Calculated properties

HSE06 gives F on O's site next to Fe on Ga's site in β-Ga2O3 (C2/m) (charge 0, spin 2, on the O site with 3 Ga at a mean 1.91 Å and the Ga site with 6 O at a mean 2.00 Å, about C1 symmetry, nucleus: Fe with 5 O at 1.98 to 2.19 Å and 1 F at 2.26 Å, part of the defect and with the most spin) (remark: transition-metal guests' couplings missed their lab check; the orbital term is left out, and may be large) a principal value of A(⁵⁷Fe) closest to zero of -7.67 MHz, a principal value of A(⁵⁷Fe) with the middle absolute value of -23.8 MHz, a largest-magnitude principal component of A(⁵⁷Fe) of -27.0 MHz and a ⁵⁷Fe Fermi contact hyperfine term due to core spin polarization of -31.2 MHz.
DD-PBE0 on HSE06 geometries gives a Ca–Sc defect pair (CaGa–ScGa) in wurtzite GaN (P63mc) (charge +1, spin 1, about Cs symmetry, nucleus: Ga with 4 N at 1.93 to 1.95 Å, 4.66 Å from the atom with the most spin, mean of 2 alike) (remark: the sign means little, as η is near 1) an e²qQ/h for ⁶⁹Ga of 5.02 MHz.
r2SCAN gives a N–Si defect pair (NO–SiAl) in rhombohedral LaAlO3 (R-3c) (charge +4, C1 symmetry, local vibrational mode: the 4th highest of 5 found about its light atoms) a kinetic energy distribution (KED) fraction for the N atom in the defect of 0.27, a proportion of the vibrational mode's kinetic energy carried by an O neighbour 1.60 Å away from the Si of the defect (greatest share of 3 such neighbours) of 0.22, a mode kinetic energy fraction on O at 1.60 Å from the defect Si atom (2nd highest value among 3 such neighbors) of 0.21, a fractional contribution to the mode's kinetic energy from the 3rd largest contributor of 3 oxygen atoms 1.60 Å from the defect's silicon of 0.11, a normalized kinetic energy distribution (KED) weight in the mode for a neighboring O atom 1.45 Å away from the defect's N of 0.09 and a normalized kinetic energy distribution (KED) weight in the mode for a neighboring O atom 1.47 Å away from the defect's N of 0.07.
r2SCAN gives cleavage on the (10-10) plane of Zr (P63/mmc) (cut between atomic planes 1.87 Å apart) (remark: r2SCAN probably overstates the clean faces' magnetism) a rigid decohesion energy at an opening of 0.15 Å of 0.059 J m⁻², a rigid decohesion energy at an opening of 0.3 Å of 0.216 J m⁻², a rigid decohesion energy at an opening of 0.45 Å of 0.429 J m⁻², a rigid decohesion energy at an opening of 0.6 Å of 0.674 J m⁻², a rigid decohesion energy at an opening of 0.8 Å of 1.023 J m⁻² and a rigid decohesion energy at an opening of 1.05 Å of 1.457 J m⁻².
r²SCAN+rVV10 predicts that a lone zinc adatom on a hexagonal BN monolayer (unreacted with the surface) (remark: this method missed its lab check) has an adatom binding energy E_b, free-atom reference (positive = bound) of 0.14 eV.
rev-vdW-DF2 predicts that CH2CHCH2 on Ni-terminated δ-Ni2Si(100) (b < a < c setting) with 13.4 Si nm⁻² preadsorbed (1.05 nm² cell) has a net Bader charge of the adsorbate of -1.75 e, a ΔWF on adsorption of -0.48 eV and a wavenumber of the stiffest harmonic adsorbate mode of 2975 cm⁻¹.
HSE06 ΔSCF on r²SCAN geometries gives an O atom (neighbours Zn at 1.93 Å (which has 4 O), Zn at 1.97 Å (4 O), In at 2.11 Å (6 O), Zn at 2.11 Å (4 O)) in non-crystalline In-Zn oxide of metal composition In:Zn = 1:1 (defect-free, quenched sample 5) (remark: not checked against measurements; a learned potential made the glass) an O 1s chemical shift in binding energy, referenced to the average of all O sites in the defect-free film of 0.08 eV.
r²SCAN on r²SCAN+rVV10 geometries predicts that the reaction Si-Si + HCl → Si-Cl + H-Si of one molecule with one Si-Si bond in amorphous Si44O66 (SiOₓ, x = 1.5) (at one 2.33 Å bond picked as typical, with the attacked Si bonded to 3 O and 1 Si, and the leaving Si to 1 O and 3 Si at angles of 104°, 108° and 114° to the bond) (remark: the same calculation in r2SCAN+rVV10 missed its lab check on reaction energies; the glass is a bond-switching model) has a reaction energy relative to the gas-phase molecule and the pristine glass (negative = exothermic) of 0.40 eV.
r²SCAN-D4/SMD//B3LYP-D4 with no outer waters and a literature proton hydration energy predicts that the aqueous half-reaction [V(NH3)(H2O)5]³⁺ + e⁻ → [V(NH3)(H2O)5]²⁺ (remark: the same calculation in ωB97M-V/SMD missed its lab check; the method's mean absolute error on like measurements is 0.26 V) has a standard reduction potential vs. SHE of 0.30 V.
BEEF-vdW on rev-vdW-DF2 geometries predicts that an ordered monolayer of the aminosilane C15H36N2Si (O-H* + R-SiMe2(NMe2) → O-SiMe2R* + HNMe2, R = 11-aminoundecyl) on OH-terminated α-Al2O3(0001) with a bridging OH density of 15.3 nm⁻² (remark: not checked against measurements; a small difference, which magnifies errors) has a reaction energy per additional molecule as coverage goes from 2.04 to 2.56 nm⁻² (negative if favourable) of -0.6 eV and a reaction energy per additional molecule as coverage goes from 2.56 to 3.41 nm⁻² (negative if favourable) of 3.5 eV.
HSE06 gives interstitial Mo in Al7BN8 (Cm) (an ordered alloy) (remark: a lower state may be missing; less sure for a partly filled d or f shell; a charge may not be stable; the carriers may be the host's own; the host's gap may be too narrow; this method missed its lab check) a (3−/2−) triple acceptor level above the valence band of 4.83 eV and a (3−/2−) triple acceptor level below the conduction band of 0.22 eV.
harmonic transition-state theory on rev-vdW-DF2 predicts that the reaction Al(EtCp)(CH3)2* → Al(EtCp)(CH3)* + CH3* on Al-terminated NiAl(100) (remark: this method missed its lab check on barriers) has a common logarithm of the reaction probability per molecule striking the surface from the gas at 300 °C of 0.0.
optB86b-vdW on r²SCAN geometries gives vacancy-mediated migration of Fe in RuTi (Pm-3m) (on Ru's site, paired with a vacancy of Ru) (remark: the same calculation in r2SCAN missed its lab check; an upper bound) an activation energy for diffusion with a frozen-in vacancy concentration of 4.02 eV.
r²SCAN molecular dynamics predicts that the recoil ejection of HfF from the surface of hydroxylated monoclinic HfO2(001), with 7.6 bridging OH per nm², then modified (OH replaced by F: 0.9 per nm²) (kick along the outward normal to the group HfF as a whole with ligands that it shared with its neighbours, which has 5 Hf-O and 1 F-Hf bonds to the surface and whose Hf lies 1.75 Å below the highest atom, 1.06 nm² cell at 0 K) (remark: not checked against measurements; may be off, as the trajectory didn't conserve energy well) has an outward translational energy of desorbed HfFO(OH) (estimated, 17.99 eV recoil) of 0.82 eV.
r2SCAN predicts that an O atom (bonded to 2 In and 1 Ga; 3.48 Å from the defect) at interstitial H (charge -1; as a hydroxyl; nearest metals Ga at 2.3 Å, Ga at 2.4 Å, In at 2.6 Å, In at 2.8 Å and Ga at 3.0 Å) in amorphous In-Ga oxide (In:Ga = 2:1) (remark: not checked against measurements; a learned potential made the glass; it may ionize in a larger cell; metals trap two of the electrons, and in HSE06 such forms are almost never as stable as charge +1; includes a lasting rearrangement of the glass; without the cell's charged background, about 0.2 eV higher per unit of positive charge; with the core hole its sign may differ) has an O 1s binding energy shift in the initial-state approximation, relative to the O mean in the pristine film of -0.20 eV and an initial-state oxygen 1s core-electron binding energy minus that of the same atom without the defect of -0.05 eV.
r²SCAN+rVV10//rev-vdW-DF2 gives CH on the Si-precovered (14.5 atoms nm⁻²), Si-terminated tetragonal WSi2(112) surface (1.24 nm² cell) (remark: the same calculation in rev-vdW-DF2 missed its lab check on clean surfaces; the surface itself rearranges; the search may have missed a lower arrangement of the layer) a shift in adsorption energy vs. the clean surface (positive if weaker) of -0.43 eV.
r2SCAN gives PtAl2 (Fm-3m) (fluorite-type structure, under a constant hydrostatic tension of 2 GPa, in tension along [100], other stresses relaxed, stress and strain counted from the hydrostatic state) (remark: past the first instability in r2SCAN) a transverse strain perpendicular to the loading direction and to [010] at 25% tensile strain of -8.1 %, a transverse strain perpendicular to the loading direction and to [010] at 27.5% tensile strain of -8.6 %, a transverse strain perpendicular to the loading direction and to [010] at 30% tensile strain of -9.1 %, a transverse strain perpendicular to the loading direction and to [010] at 32.5% tensile strain of -9.6 %, a transverse strain perpendicular to the loading direction and to [010] at 35% tensile strain of -9.8 % and a transverse strain perpendicular to the loading direction and to [010] at 37.5% tensile strain of -10.2 %.
transition-state theory on HSE06-D3(BJ)//r²SCAN+rVV10 with a ωB97M-V cluster correction predicts that the etch step (*N)2(*NH)Ti(NH2) + HCl(g) → (*N)2(*NH)TiCl + NH3(g) (HCl replacing NH2; Ti in place of the reacting Si atom) on β-Si3N4(0001) with NH2 and NH coverages of 6.0 and 6.0 nm⁻² (1.50 nm² cell) (remark: r2SCAN+rVV10 missed its lab check on barriers; a higher saddle may lie on the way; the saddle covers only a later part of the step) has a log10 of the barrier-crossing rate constant in s⁻¹ from the path's initial state at 25 °C of 11.3 and a log10 of the barrier-crossing rate constant in s⁻¹ from the path's initial state at 250 °C of 12.1.
r2SCAN predicts that P on In's site next to Se on P's site in zinc-blende InP (F-43m) (charge +1, C3v symmetry, local vibrational mode: the highest of 5, 2-fold degenerate) has a harmonic vibrational frequency of 389 cm⁻¹ and a harmonic vibrational frequency (64-site supercell, single k-point) of 387 cm⁻¹.
optB88-vdW//rev-vdW-DF2 predicts that SiCl4* scission to SiCl3* + Cl* on Si-terminated PtSi (011) (axis convention b < a < c) precovered by 10.1 Pt nm⁻² (1.58 nm² cell) (remark: the same calculation in rev-vdW-DF2 missed its lab check on clean surfaces' barriers) has a forward activation barrier from the adsorbed reactant of 0.29 eV and an E_TS − E(gas-phase reactant) of -0.45 eV.
HSE06 on r²SCAN geometries predicts that an H atom (neighbours In at 1.80 Å (which has 5 O), Zn at 1.85 Å (4 O); nearest O at 2.54 and 2.57 Å) at interstitial H (charge -1; as H on metal; nearest metals In at 1.8 Å, Zn at 1.9 Å, Ga at 2.3 Å, In at 2.6 Å and In at 3.5 Å) in amorphous indium gallium zinc oxide with an atomic ratio of In:Ga:Zn = 2:3:1 (remark: such values missed their lab check, which had only other elements; a learned potential made the glass; usually not the lowest form at this charge; includes a lasting rearrangement of the glass) has a nuclear quadrupole coupling constant C_Q of ²H of 0.042 MHz and an asymmetry parameter of the nuclear quadrupole interaction of 0.71.
r²SCAN+rVV10 on rescaled PBEsol geometries gives the molybdenum impurity atom on the (110) facet of W (Im-3m) (unreconstructed, with the step along [1-11], on the vicinal (5 4 -1) surface with terraces 11.6 Å wide, one Mo per 8.2 Å of step, with Mo in place of a top-layer W atom at the step's foot) a μ(Mo) of 0.0 μ_B.
HSE06 gives substitutional zinc (Zn_Al) near the interface in an amorphous Al2O3-on-InGa3Zn2O8 stack, both layers amorphous (2.0 Å into the amorphous Al2O3 from interface 2, at a site bonded to 4 O) (remark: one site in one model; shallow levels aren't counted) a preferred charge state for a Fermi level at the valence band top of amorphous InGa3Zn2O8 of 1 e and a stable charge state with the Fermi level at the conduction band minimum of a-InGa3Zn2O8 of -1 e.
r²SCAN+rVV10//rev-vdW-DF2 predicts that cyclo-CH2CHCHCH2CHCHCHCH adsorbed on Rh(100) (remark: the same calculation in rev-vdW-DF2 missed its lab check) has an E_ads (negative if bound) of -4.33 eV and a formation energy (reference species: CH4(g), H2(g)) of 6.31 eV.
rev-vdW-DF2 gives TaI adsorbed on the Al-terminated Al3Ta(110) surface precovered with 17.2 Al atoms/nm² (1.4 nm² cell) (remark: the surface itself rearranges; an adsorbed state may be short-lived) a d_min(Ta–Al), adsorbate Ta to surface Al of 2.63 Å and a length of the Ta–I bond in the adsorbed state of 2.67 Å.
r²SCAN+rVV10 gives a Co-for-Ge substitution (CoGe) in Ge4Se3S (P-1) (an ordered alloy, on the 2i site with 1 S + 2 Se neighbours at a mean 2.53 Å) a nearest-neighbour distance d_NN of Co (neighbour: S), charge 0 of 2.29 Å, a Co dopant offset from the lattice site at q = 0 of 0.72 Å, a nearest-neighbour distance d_NN of Co (neighbour: S), charge -1 of 2.44 Å and a Co dopant offset from the lattice site at q = -1 of 0.85 Å.
rev-vdW-DF2//r²SCAN+rVV10 predicts that the etch reaction ScF3(s) + 2 PEt3(g) → ScF3(PEt3)2(g) of bulk solid phase of ScF3 (Pm-3m) (remark: only r2SCAN+rVV10 has a lab check's verdict) has an energy of the overall reaction per atom removed of 1.10 eV.
rev-vdW-DF2 predicts that N absorbed interstitially just beneath the Ti5Si3(0001) surface with Si/Ti termination (the most weakly bound atom of an adsorbed layer of 10.4 N atoms/nm² (5 per cell), with the others left on the surface, most stable site up to 2.15 Å deep) (remark: this method missed its lab check on pure metals; metastable, as a structure with one of the layer's atoms under the surface lies lower; reference state: metastable, as a structure with one of the layer's atoms under the surface lies lower) has a ΔE relative to on-surface N of -3.62 eV.
HSE06 predicts that Al on Si's site next to interstitial H in HfSiO4 (I41/amd) (charge +1, spin 1/2, about C1 symmetry, nucleus: Al with 4 O at 1.68 to 1.81 Å, part of the defect, 1.81 Å from the atom with the most spin) has an e²qQ/h of ²⁷Al of -19.5 MHz, a nuclear quadrupole coupling asymmetry η of 0.59, an atomic spin population (Voronoi partitioning) of -0.004 electrons, a site-projected net spin of s character (PAW sphere) of -0.002 electrons, a p-projected spin magnetization within the atom's PAW sphere of -0.005 electrons and a d-orbital spin population in the atom's PAW sphere of 0.001 electrons.
HSE06 ΔSCF on r²SCAN+rVV10 geometries gives a surface Si atom (bonded to 3 O, and to C of the adsorbate; 2.3 Å below the adsorbate-free surface's top heavy atom) beside reacted GaMe3 (split into C2H6ClGa (with Cl from the slab, with no bond to the surface) and CH3 (on Si)) on (101) face of alpha-cristobalite (SiO2) bearing 4.9 chlorine atoms per square nanometer (coverage 0.61 per nm²) (remark: its lab check passed, but had no case like this; other products may be lower) a binding energy E_b of the silicon 2p3/2 level with respect to the vacuum level of the surface without adsorbates (calibrated to one measured line) of 108.20 eV and a Si 2p3/2 binding energy shift relative to the substrate peak of -0.87 eV.
rev-vdW-DF2 predicts that N2H4* decomposition to 2 NH2* on the (211) surface of iridium already carrying 1.6 cyclopentadienyl (Cp) groups per square nanometer (1.82 nm² cell) (remark: this method missed its lab check on clean surfaces' barriers; any barrier to entering the layer is left out) has an E_TS − E(gas-phase reactant) of -1.44 eV.
r²SCAN+rVV10 predicts that antipolar orthorhombic (Pbca) Hf0.5Zr0.5O2 with Sr on 3.12% of the cation sites and compensating vacancies on 1.56% of the O sites (clamped to the polar phase's (111) plane at +3% biaxial strain, in its own lowest orientation, one quasi-random Zr16Hf15SrO63 cell) has a cell volume divided by the number of cation sites of 34.89 Å³ and a σ_in-plane, mean (+ tensile, − compressive) of 10.1 GPa.